ZnCa [No. 63] by LDA → density of states within about 0.4 eV of the Fermi energy 0.784 states/eV per atom
Au3Ir2Hf3 [No. 189] by r2SCAN-L (remark: doubtful) → density of states within about 0.4 eV of the Fermi energy 0.488 states/eV per atom
Ti3Cu4Al [Pmm2], Ni substituting for Cu (site 3 of 3), 1 in 16 by PBEsol → density of states within about 0.4 eV of the Fermi energy 0.704 states/eV per atom
Zr4Sc [No. 12] by r2SCAN → density of states within about 0.4 eV of the Fermi energy 1.383 states/eV per atom
Zr2Ta4C5Si [Pm], Nb substituting for Ta (6-fold site), 1 in 8 by PBEsol → density of states within about 0.4 eV of the Fermi energy 0.308 states/eV per atom
Ag2Mg6Ba [No. 123] by optB88-vdW → density of states within about 0.4 eV of the Fermi energy 0.508 states/eV per atom
W2Ir3RhAl2 [I4mm] by LDA → density of states within about 0.4 eV of the Fermi energy 0.311 states/eV per atom, mixing energy relative to WRh2Al and WIr2Al in the P4/mmm structure -4.015 meV per atom
CuTi2 [No. 69] by r2SCAN-L → density of states within about 0.4 eV of the Fermi energy 0.752 states/eV per atom
Y2PdGa7 [P4mm] by PBEsol → density of states within about 0.4 eV of the Fermi energy 0.302 states/eV per atom
BiPdMg2 [No. 123], Li-on-Mg substitution (Li_Mg), substituted fraction x = 1/16 by HSE06 → density of states within about 0.4 eV of the Fermi energy 0.297 states/eV per atom
AlCo2Si2 [No. 164], Cu-on-Co substitution (Cu_Co), substituted fraction x = 1/12 by r2SCAN → density of states within about 0.4 eV of the Fermi energy 0.257 states/eV per atom
Ca5Mg4Al [P4/mmm], neutral Ca-on-Al antisite, 40-atom cell by PBEsol → density of states within about 0.4 eV of the Fermi energy 0.780 states/eV per atom
NiBi2O6 [Pnnm], neutral Ni interstitial, 36-atom cell by HSE06 → density of states within about 0.4 eV of the Fermi energy 0.112 states/eV per atom, spin polarization near E_F -9.05 %, M_tot per cell 5.151 μ_B, highest spin moment of any atom 1.744 μ_B
Ag3SbTe4 [No. 12], neutral Ag antisite on the Te site (Ag_Te) (next to 4 Ag and 2 Sb), 24-atom supercell by r2SCAN → density of states within about 0.4 eV of the Fermi energy 0.390 states/eV per atom
Sn6As2Se3S [No. 2], neutral As vacancy (V_As), 36-atom supercell by r2SCAN → density of states within about 0.4 eV of the Fermi energy 0.282 states/eV per atom
Ga2CuTa [No. 123], Mo-on-Ta substitution (Mo_Ta), substituted fraction x = 1/8 by r2SCAN+SOC → density of states within about 0.4 eV of the Fermi energy 0.251 states/eV per atom
NbRh [P4/mmm], Pd substituting for Rh, 25% Pd by rev-vdW-DF2 → density of states within about 0.4 eV of the Fermi energy 0.836 states/eV per atom
A15 NiV3, Cd-on-Ni substitution (Cd_Ni), substituted fraction x = 1/8 by HSE06 → density of states within about 0.4 eV of the Fermi energy 0.884 states/eV per atom
Ta2MoVS8 [Pmm2] by r2SCAN+D3(BJ) → density of states within about 0.4 eV of the Fermi energy 0.316 states/eV per atom, spin polarization near E_F -11.02 %, highest spin moment of any atom 1.304 μ_B
La6SbBi5 [No. 12], Sn-on-Bi substitution (Sn_Bi) (site 1 of 3), substituted fraction x = 1/15 by HSEsol → density of states within about 0.4 eV of the Fermi energy 0.208 states/eV per atom
AlLa3O [No. 221], neutral La vacancy (V_La), 40-atom supercell by OFR2 → density of states within about 0.4 eV of the Fermi energy 0.675 states/eV per atom
dipalladium trioxide [No. 65] by SG4 → density of states within about 0.4 eV of the Fermi energy 0.364 states/eV per atom
Hf4SiC2 [No. 11], B-on-C substitution (B_C), substituted fraction x = 1/8 by r2SCAN+SOC → density of states within about 0.4 eV of the Fermi energy 0.389 states/eV per atom
Ta3In2Se6 [C2], neutral Ta-on-Se antisite, 33-atom cell by r2SCAN → density of states within about 0.4 eV of the Fermi energy 0.277 states/eV per atom